DFT results

CsPdTe (cesium palladium telluride) [C2/m], (010) slab, 4.6 Å film
functional: GGA-PBEsol
ionization potential: 3.35 eV

intermetallic SrAg6Sn2 [P4/mmm], Pd atom occupying an Ag lattice site (14-fold site), 1 in 24
functional: GAM
density of states within about 0.4 eV of the Fermi level: 0.344 states/eV per atom

intermetallic MoPt4Ni3 [C2/m], neutral Ni-site vacancy (next to 4 Mo and 8 Pt), 32-atom cell
functional: r2SCAN meta-GGA
density of states within about 0.4 eV of the Fermi level: 1.019 states/eV per atom
largest spin moment on one atom: 1.032 μB

HfTiNiSi3 (hafnium titanium nickel silicide) [Amm2], (010) slab, 3.7 Å film
functional: GGA-PBEsol
surface energy: 1.82 J/m²